Calculated properties

At the r²SCANh level, AgRhSe2 [R3m] shows a net moment of 0.00 μB per atom.
At the DFT-PBEsol level, CsBC7 [No. 194] shows a density of 2.89 g/cm³ and an energy above competing phases of -3 meV/atom.
According to BEEF-vdW, on RPBE's structures, Hf5ZrS8(100) [No. 8] (slab: large) has an adsorption energy of H by BEEF-vdW of 0.05 eV.
According to DFT-r2SCAN, VFeB6 [No. 31] has a density of 4.82 g/cm³, an energy above competing phases of 30 meV/atom, a cohesive energy of 6.14 eV/atom and a states at Fermi level of 0.19 per eV per atom.
At the DFT-r2SCAN level, Ba2ScReO6 [No. 225] shows a shear modulus of 86 GPa and a Young's modulus of 219 GPa.
According to DFT-r2SCAN, OsZn2 [No. 194] has a density of 12.69 g/cm³, an energy above competing phases of 244 meV/atom, a cohesive energy of 3.51 eV/atom and a states at Fermi level of 0.57 per eV per atom.
According to DFT-r2SCAN, a neutral Ag vacancy in Ag3PSe4 [Pmn21] has a change of the net moment by a vacancy of 0.00 μB.
At the DFT-r2SCAN level, Zr3SbO8 [P1] shows a volume of 12.6 Å³ per atom.
At the DFT-r2SCAN level, V2Mo2O11 [No. 31] shows a bulk modulus of 85 GPa.
At the DFT-HSE06 level, Ca6La5InGa18O6S36 [No. 1] shows a volume of 21.9 Å³ per atom.
At the the study of a defect (r²SCAN, against HSE06's band edges, with one trapped carrier's self-interaction removed) level, the Be_Al defect in ZnAlON [No. 26] shows a dopant's formation energy in mid-gap of 1.77 eV.
At the DFT-r2SCAN level, La9O9(O3)(O2)4 [Cm] (remark: the magnetic order is undecided) shows a lead of parallel spins over the best other order of -1 meV per magnetic atom.
At the DFT-r2SCAN level, Si15C17(110) [No. 111] (remark: may be polar) shows a surface energy of 2.97 J/m².
At the DFT-r2SCAN level, MgCd2O3 [No. 71] shows a volume of 11.9 Å³ per atom.
According to DFT-r2SCAN, InSnO2 [No. 166] has an energy of formation of -1.40 eV per atom.
At the DFT-r2SCAN level, the (10-17) surface of MnCo4Al5 [R-3m] shows a surface energy of 2.24 J/m².